DFT results

Mg₇MnO₈ [P4/mmm], +0.5% uniaxial strain along [110] by DFT (PBEsol) → mean atomic volume 9.6 Å3/atom
Hf₃Zr₃RhSb₂ [P6̄2m] by DFT (PBEsol) → formation enthalpy -0.69 eV atom⁻¹
Ca₂NiO₃F [P4/nmm] by r2SCAN+rVV10 → mean atomic volume 11.7 Å3/atom
Mn₂Fe₃Pt₂Pd [Pmm2] by DFT (PBEsol) (remark: not the ground state) → largest single-site spin moment (m_max) 3.498 μB
LuF₃ [Pm3̄m], +2.4% uniaxial strain along [001] by DFT (PBEsol) → theoretical density 4.855 g/cc, mean distance to the closest neighbouring atom 2.144 angstrom, d_min(F–first shell) 2.131 angstrom, distance from fluorine to the furthest atom in its first coordination sphere 2.184 angstrom, mean transverse normal strain -0.108 %; vs expt.: unstrained LuF3 (Pnma): density = 8.29 g/cm³ (293 K)
K₂Ti₄O₉ [C2/m], at 4 GPa by DFT (PBEsol) (remark: doubtful) → effective mass of electrons 2.43 m_0
Pb₆SSe₄Te [P3m1], -1.2% biaxial strain in the (0001) plane by N12 → ΔE vs. the undeformed cell 2.081 meV atom⁻¹, mean in-plane normal stress in the tension-positive convention -0.871 GPa
ZrRuCoGe [P4/nmm] by MACE-MPA-0 (machine-learned potential) → mean atomic volume 14.6 Å3/atom
Ag₅Co₂S₄Br [I4mm], on the lattice of Na5Co2S4Br by HSE06 hybrid DFT → calculated lowest direct band-gap energy E_dir 0.769 eV, largest single-site spin moment (m_max) 2.422 μB
Co₃Pd₂ [P4/mmm], on the lattice of Co3Ni2 by r2SCAN meta-GGA → shear sound speed (polycrystalline) 3.514 km/s, ΘD (elastic) 533.4 K
In₄Al₂Sb₃As₃ [P4̄m2], -1.2% biaxial strain in the (001) plane by TASK → onset of the high-absorption region (α ≥ 10/μm) 2.262 eV, R(589 nm) 30.31 %, index of refraction n for 589 nm light 3.407, index of refraction n for 193 nm light 1.436, optical constant k at λ = 193 nm 2.551
RbLiCuAs [P2₁/m], +2% biaxial strain in the (001) plane by GLLB-SC → effective mass of electrons 0.43 m_0
orthorhombic BaTiO₃, +4.5% shear strain between [010] and [100] by DFT (PBEsol) → ΔE vs. the undeformed cell 9.665 meV atom⁻¹, shear stress 5.424 GPa
ordered Cs₀.₇₅Rb₀.₂₅I [Im3̄m] by DFT (PBEsol) → lowest q = 0 optical phonon frequency ν_opt (minus sign if imaginary) 24.98 1/cm, mean electronic dielectric constant ε∞ 3.459, isotropically averaged refractive index n(λ → ∞) 1.860, double refraction (ne − no) 0.000
anatase TiO₂, -1% biaxial strain in the (001) plane by DFT (PBEsol) → εzz (z normal to the (001) plane) 1.600 %
Sc₆AlGaN₈ [C2] by r2SCAN meta-GGA → mean distance between the aluminum site and the 6 closest atoms 2.148 angstrom
PbB₂ZrO₆ [R3̄] by DD-r2SCANH → calculated bandgap 6.36 eV
Mo₂InGaO₈ [Imm2], at 5 GPa by PET-OMat-S (machine-learned potential) → mean atomic volume 11.4 Å3/atom
Ag₂CdGeTe₃S [Cm], Cm order with 67% unlike pairs by DFT (PBEsol) → configurational energy relative to the ordered P1 structure containing 67% unlike pairs 3.183 meV atom⁻¹
IrPd₂Ge₄ [P1̄], -2% uniaxial strain along [001] by r2SCAN meta-GGA → a 3.367 angstrom, cell parameter along the b axis 6.223 angstrom, unit cell dimension c 6.391 angstrom, theoretical density 9.879 g/cc, mean distance to the closest neighbouring atom 2.496 angstrom, d_min(Ge–first shell) 2.490 angstrom
CdI2-type SiS2 [P-3m1], +4.5% shear strain between [0001] and [1-100] by PET-MAD-S 1.6+D3(BJ) (machine-learned potential) → ΔE vs. the undeformed cell 0.886 meV atom⁻¹, shear stress 0.236 GPa
CoRh [P4/nmm] by DFT-LDA → net magnetization 0.75 Bohr magnetons per atom
GeSe₂ [I4̄2d], at 8 GPa by DFT-LDA → mean atomic volume 21.0 Å3/atom
B3N2Sb [Fmm2] by r2SCAN+D3(BJ) → calculated bandgap 0.00 eV